With LAK on r2SCAN geometries, we obtain for an O atom (bonded to 2 In and 1 Zn; 3.62 Å from the defect) at an O vacancy (charge 0; the missing O was bonded to 3 In and 1 Ga; nearest metals Ga at 1.8 Å, In at 2.0 Å, In at 2.3 Å, In at 2.6 Å and Ga at 3.6 Å) in a-InGaZnO4 (remark: such values missed their lab check; a learned potential made the glass; it may ionize in a larger cell) a C_Q (e²qQ/h) of ¹⁷O of 3.58 MHz.